Relaxed structures from a DFT study of the reaction Si2Cl6* → 2 SiCl3* on Si-terminated TaSi2(10-12) precovered with 6.5 CH3 per nm²

They can include metastable forms and reference structures, such as a clean host or a free molecule. Learned potentials proposed many of the starting structures, and made any amorphous part.

A slab (C10H30Si60Ta27), relaxed in rev-vdW-DF2 with the first 45 atoms held:
127
Lattice="14.3049 0 0 -4.6427 10.6756 0 0 0 27.5" pbc="T T F"
Si 10.787 1.638 6
Si 6.519 2.264 6.038
Si -0.298 5.197 6
Si 9.74 5.822 6.038
Si 2.923 8.755 6
Si -1.344 9.381 6.038
Si 13.721 0.529 6.488
Si 2.636 4.087 6.488
Si 5.857 7.646 6.488
Ta 8.317 0.564 6.88
Si 4.068 1.101 6.86
Ta 11.538 4.123 6.88
Si 7.289 4.66 6.86
Ta 0.454 7.681 6.88
Si 10.509 8.218 6.86
Ta 0.257 3.004 7.31
Ta 3.478 6.563 7.31
Ta 6.698 10.121 7.31
Ta 1.67 0.107 7.74
Ta 4.891 3.665 7.74
Ta 8.112 7.224 7.74
Si 9.069 3.049 7.759
Si -2.015 6.607 7.759
Si 1.205 10.166 7.759
Si 12.182 1.921 8.132
Si 1.098 5.48 8.132
Si 4.319 9.038 8.132
Si 6.761 2.045 8.581
Si 2.493 2.671 8.62
Si 9.981 5.604 8.581
Si 5.714 6.229 8.62
Si -1.103 9.162 8.581
Si 8.935 9.788 8.62
Si 9.695 0.936 9.069
Si -1.389 4.494 9.069
Si 1.831 8.053 9.069
Si 0.042 1.508 9.442
Si 3.263 5.067 9.442
Si 6.483 8.625 9.442
Ta 4.291 0.971 9.461
Ta 7.512 4.53 9.461
Ta 10.733 8.088 9.461
Ta 10.536 3.411 9.891
Ta -0.548 6.97 9.891
Ta 2.672 10.528 9.891
Si 5.059 3.452 10.315
Ta 0.876 4.09 10.276
Si 8.27 7.013 10.305
Ta 4.079 7.622 10.262
Si -2.83 10.582 10.324
Ta 11.962 0.535 10.391
Si 8.137 2.33 10.681
Si 11.401 5.868 10.698
Si 0.306 9.434 10.688
Si 12.8 3.123 11.105
Si 1.691 6.644 11.129
Si 2.707 2.468 11.228
Si 4.941 10.215 11.172
Si 5.907 6.02 11.27
Si 9.075 9.631 11.423
Si 5.648 1.374 11.77
Si 8.876 4.919 11.789
Si -2.228 8.504 11.791
Ta 0.309 1.478 11.956
Ta 3.472 4.972 11.972
Ta 6.667 8.487 11.984
Si 10.275 1.887 12.061
Si -0.721 5.469 12.137
Si 2.509 8.995 12.157
Ta 9.735 7.335 12.35
Ta 3.305 0.255 12.392
Ta 6.534 3.796 12.407
Ta 7.92 0.826 12.778
Si 1.157 4.016 12.843
Ta 11.213 4.346 12.808
Ta 0.075 7.953 12.79
Si 4.258 7.363 12.85
Si 12.317 1.28 13.19
Si 4.147 2.792 13.201
Si 7.381 6.341 13.224
Si -3.701 9.988 13.307
Si 0.974 10.279 13.546
Si 8.852 3.128 13.557
Si -2.283 6.74 13.566
Si 1.97 6.378 13.744
Si 4.851 9.56 13.731
Si -0.855 3.336 13.915
H 3.023 0.772 14.549
H 6.234 4.276 14.538
C 3.364 1.846 14.693
C 6.609 5.341 14.689
C 11.887 0.598 14.924
H 7.604 0.827 14.877
H 10.86 4.374 14.885
H -0.207 7.894 14.879
H 7.292 10.176 14.935
C 6.556 0.382 15.029
H 2.446 2.373 14.994
C 9.851 3.842 15.037
H 5.705 5.875 15.021
C -1.23 7.397 15.04
H 10.871 0.903 15.216
C -4.099 9.729 15.168
H 9.24 9.222 15.302
H 5.995 1.202 15.496
H 4.061 1.793 15.541
H 7.321 5.257 15.521
H 9.274 4.604 15.579
C 2.311 5.997 15.596
H -1.767 8.137 15.644
C 4.816 9.12 15.616
H 0.497 0.036 15.664
H 12.605 0.979 15.663
H 10.111 3.018 15.718
H 2.886 5.065 15.714
H -0.976 6.527 15.664
H -3.333 9.127 15.672
C -0.49 3.27 15.795
H 5.58 8.361 15.848
H 2.107 10.266 15.768
H 3.831 8.711 15.887
H 2.891 6.82 16.041
H 0.213 2.463 16.055
H -0.031 4.222 16.103
H 1.371 5.909 16.163
H 5 10.006 16.241
H 12.892 3.132 16.378
